At the hybrid DFT (HSE06) level, wurtzite Al0.67Sc0.33N with In on 2.08% of the cation sites (stress-free, one quasi-random Al31Sc16InN48 cell) (remark: this method missed its lab check) shows a theoretical E_gap (counting any defect levels) of 4.68 eV. According to LAK on r2SCAN geometries, a Zn atom (bonded to 4 O at 1.96 to 2.04 Å) in amorphous In-Ga-Zn oxide (In:Ga:Zn = 1:3:2) (defect-free, quenched sample 7) (remark: such values missed their lab check; a learned potential made the glass) has a ⁶⁷Zn quadrupole coupling C_Q (eQV_zz/h) of 31.6 MHz. At the DFT (r2SCAN) level, a copper interstitial defect next to substitutional carbon in diamond cubic silicon (space group Fd-3m, #227) (total spin moment of 0 μB in the +1 charge state and 1 μB in the 0 charge state) (remark: one charge is never the lowest (negative U); the pair isn't bound at some charges; from an extrapolated curve; such barriers missed their lab check, and real ones can be far lower) shows a classical hole capture barrier at charge 0 from the configuration coordinate diagram of 1.69 eV. According to rev-vdW-DF2 on r2SCAN+rVV10 geometries, one Nb atom on free-standing monolayer 1H-WSe2 with two Se vacancies, one in each face and as close as they can be (remark: not checked against measurements; leaving the opening costs more) has a penetration barrier through the sheet from the landing site of 2.18 eV. According to RPBE on rescaled r2SCAN geometries, an added oxygen atom in amorphous Ti₃₅Si₂₂N₄₃ (avg. over cells, w/o ZPE) (remark: not checked against measurements; for H in metallic glasses such barriers are mostly above the measured ones; a learned potential made the glass) has a per-atom permeation barrier with respect to gaseous triplet O₂ of -1.50 eV. At the transition-state theory on r2SCAN+rVV10 level, the reaction [C4H11O2Si]* + Ru(tmm)(CO)3 → [C4H11O2Si]Ru(tmm)(CO)2* + CO (Ru(tmm)(CO)3 = tricarbonyl(trimethylenemethane)ruthenium) at a full inhibitor layer of butyltrihydroxysilane (bound by Si(nBu)(OH)3 + H* → SiC4H11O2* + H2O; 2.8 per nm²) on amorphous SiO₂ surface bearing 4.1 OH groups per nm² (10 Pa gas pressure, 1.45 nm² cell) (remark: not checked against measurements; an unconfirmed saddle; one patch of a glass that a learned potential made; the separated products may be too high; the slab has a lower form; with estimated vibrations) shows a log10 of the net rate per site in s⁻¹ at 150 °C, ignoring competing reactions of -14.5, a log10 of the net rate per site in s⁻¹ at 250 °C, ignoring competing reactions of -12.1 and a log10 of the net rate per site in s⁻¹ at 350 °C, ignoring competing reactions of -10.4. According to RPBE//rev-vdW-DF2, the H-transfer step from adsorbed CH₃NC to the Co(0001) surface, CH₃NC* → CH₂NC* + H* has a transition-state energy relative to the adsorbed reactant of 1.45 eV. At the harmonic transition-state theory on r2SCAN+rVV10//rev-vdW-DF2 level, HCOOH* → HCOO* + H* on Rh(111) precovered with 6.0 CO/nm² (periodic surface cell of 1.01 square nanometres) (remark: the same calculation in rev-vdW-DF2 missed its lab check on clean surfaces' barriers; any barrier to entering the layer is left out; the slab's lower magnetic state isn't used) shows a log10 of the unblocked reaction probability per gas-surface encounter at 300 °C (no blocking by the layer) of 0.0. According to r2SCAN+rVV10, a C atom (bonded to 3 H and Si; one of 3 alike) of intact adsorbed SiMe3(NMe2) on amorphous Al₂O₃ surface at a coverage of 7.2 F atoms per nm² (surface coverage 0.90 nm⁻²) (remark: one small patch, and a learned potential made the glass; the surface is metastable, as it has a lower form; a bond of the surface opens) has a C–H bond length of 1.09 angstrom, a C–Si bond length of 1.86 angstrom and a height above the topmost non-hydrogen atom of the adsorbate-free surface of 0.9 angstrom. At the DFT-PBEsol level, Pca2₁ HfO₂ with 12.5% Al on cation sites and compensating vacancies on 3.12% of O sites, dopants filling adjacent cation planes perpendicular to the b axis in turn (relaxed lattice, Hf₂₈Al₄O₆₂ simulation cell) (remark: not checked against measurements) shows a direction-averaged optical permittivity of 4.90. At the rev-vdW-DF2 level, the reaction Pt(CH3)3(Cp)* + H* → Pt(CH3)2(Cp)* + CH4* on Si-terminated PtSi(011) (axes b < a < c) (remark: this method puts whole depositions too far uphill) shows a reaction energy with each species adsorbed separately of -1.91 eV. According to rev-vdW-DF2, TiCpCl adsorbed on Si-terminated TiSi(210) (axes b < c < a) has a net adsorbate charge (Bader partitioning of the electron density) of 0.13 e, a work function change upon adsorption at one adsorbate per 0.97 nm² of -0.58 eV and a wavenumber of the stiffest harmonic adsorbate mode of 3152 cm^-1. At the LAK on r2SCAN geometries level, an H atom (neighbours In at 1.78 Å (which has 4 O), Zn at 1.89 Å (3 O); nearest O at 2.44 and 2.50 Å) at an O vacancy holding one H (charge 0; as H on metal; the missing O was bonded to 2 In, 1 Ga and 1 Zn; nearest metals In at 1.9 Å, Zn at 2.0 Å, Ga at 2.6 Å, In at 2.6 Å and Zn at 3.0 Å) in amorphous In-Ga-Zn oxide (In:Ga:Zn = 1:3:6) (remark: not checked against measurements; a learned potential made the glass; this form is never the stable one in HSE06) shows an isotropic part of the ¹H hyperfine tensor of 14.7 MHz, an A_min(¹H) (hyperfine principal value of smallest magnitude) of 13.6 MHz, a ¹H hyperfine coupling tensor principal component (intermediate in magnitude) of 14.0 MHz and a principal value of A(¹H) with the largest magnitude of 16.4 MHz. According to transition-state theory on optB88-vdW//r2SCAN+rVV10 (no better than guessing on published processes), the initial uptake of tricarbonyl(trimethylenemethane)ruthenium after the inhibitor 3-hexyne (100 Pa; a layer with a one-molecule gap in each cell wherever it stays) on a-MoO₃ vs. a-SiO₂ substrate pair (the former modeling Mo native oxide with 4.1 OH/nm², the latter with 4.1 OH/nm²) (at 10 Pa precursor) (remark: r2SCAN+rVV10 missed its lab check on sticking probabilities; first steps on ideal surfaces, not a film's selectivity; one patch of a glass that a learned potential made; the reference surface relaxed to a lower form; the slab has a lower form; this approach missed its lab check on selectivity; uptake on oxidised Mo is rough) has a log10(rate on oxidised Mo / rate on SiO₂) at 150 °C of -8.8. According to ωB97X-D3(BJ), gaseous InH(OEt)⁺ (singlet, cation of: ethoxohydridoindium) has a Hirshfeld charge q(In) of 1.02 e, a charge from Hirshfeld population analysis on the lone H bound to the central In of 0.01 e and a net Hirshfeld charge on the ethoxide ligand of -0.02 e. According to rev-vdW-DF2, the reaction Rh(acac)(CO)2* → Rh(acac)(CO)* + CO* on Si-terminated MnP-type RhSi(011) (axes b < a < c) (acac: acetylacetonate) (remark: this method missed its lab check; a lower path, on which other bonds change too, may exist) has a transition-state energy relative to the adsorbed reactant of 0.94 eV and a transition-state energy relative to the gas-phase reactant of -1.98 eV. According to rev-vdW-DF2, the reaction Ir(acac)3* → Ir(acac)2* + acac* on Al/Ir-terminated IrAl(110) (acac: acetylacetonate) (remark: this method puts whole depositions too far uphill) has a reaction energy with each species adsorbed separately of -2.44 eV. According to harmonic transition-state theory on r2SCAN+rVV10//rev-vdW-DF2, H transfer to the surface (SiH₃Cl* → SiH₂Cl* + H*) on the Si-terminated (112) slab of tetragonal MoSi₂ with a preadsorbed O layer of 12.1 atoms nm⁻² (periodic surface cell of 1.24 square nanometres) (remark: the same calculation in rev-vdW-DF2 missed its lab check on clean surfaces' barriers; the layer has a lower arrangement that the search missed; the surface itself rearranges; may include a further rebuilding of the surface) has a log10 of the unblocked reaction probability per gas-surface encounter at 300 °C (no blocking by the layer) of -11.6. According to B2GP-PLYP-D3(BJ)//ωB97X-D3(BJ), the gas-phase dissociation GaMe2Ph → GaMe2 + Ph (remark: not checked against measurements) has a ΔE_diss(0 K) of 3.82 eV. At the r2SCAN+rVV10 level, HfO₂, tetragonal, S.G. P42/nmc, N on 3.12% of anion sites, compensating O vacancies on 1.56% of O sites (relaxed lattice, Hf₃₂O₆₁N₂ simulation cell) (remark: the tetragonal cell is distorted, and is tetragonal only on average) shows a Hf effective coordination number of 6.6, an average bond length of Hf of 2.136 angstrom, an O effective coordination number of 3.3, an average bond length of O of 2.137 angstrom, a N effective coordination number of 3.9 and an average bond length of N of 2.144 angstrom. At the transition-state theory on r2SCAN+rVV10 level, the reaction N-H* + HfCp2Cl2 → N-Hf(C5H5)2Cl* + HCl (HfCp2Cl2 = dichlorobis(cyclopentadienyl)hafnium) at a full inhibitor layer of acetylacetone (enol) (bound by Hacac + NH2* → C5H7O2* + NH3; 3.4 per nm²) on amorphous Si3N4 with 4.3 NH2 and 4.3 NH per nm² (1.16 nm² cell, gas at 10 Pa) (remark: not checked against measurements; from a constrained structure, not a true saddle; its edge-sharing tetrahedra may be unusually reactive; one patch of a glass that a learned potential made; the slab has a lower form; with estimated vibrations) shows a log10 of the first-order pre-exponential factor for reaction of the adsorbed species in s⁻¹ at 250 °C of 11.3 and a base-10 logarithm of the unimolecular rate constant from the adsorbed state in s⁻¹ at 250 °C of -74.6. According to transition-state theory on r2SCAN+rVV10 (no better than guessing on published processes), the initial uptake of tetrakis(tert-butoxo)hafnium after the inhibitor trimethoxy(propyl)silane (100 Pa; a layer with a one-molecule gap in each cell wherever it stays) on Ru(0001) (clean) vs. a-HfO₂ (6.7 OH nm⁻²) (at 10 Pa precursor) (remark: this method missed its lab check on sticking probabilities; first steps on ideal surfaces, not a film's selectivity; one patch of a glass that a learned potential made; this approach missed its lab check on selectivity; uptake on Ru(0001) may be too high) has a log10[uptake rate on Ru(0001) / uptake rate on HfO₂] at 150 °C of 11.7. At the DFT (r2SCAN) level, an In atom (bonded to 5 O; 3.26 Å from the defect) at interstitial H (charge -1; as a hydroxyl; nearest metals Ga at 2.5 Å, In at 2.6 Å, In at 2.9 Å, Ga at 2.9 Å and In at 3.0 Å) in underdense amorphous InGaZnO₄ of density 5.24 g/cm³ (remark: such values missed their lab check, which had only other elements; a learned potential made the glass; metals trap two of the electrons, and in HSE06 such forms are almost never as stable as charge +1; includes a lasting rearrangement of the glass) shows a ¹¹⁵In quadrupole coupling C_Q (eQV_zz/h) of 142 MHz and an electric-field-gradient (EFG) asymmetry η of 0.41. According to ωB97M-V//ωB97X-D3(BJ), ZrFCl₃⁻(g) → ZrCl₃(g) + F⁻(g) (remark: not checked against measurements) has a dissociation energy D_0 of 4.59 eV.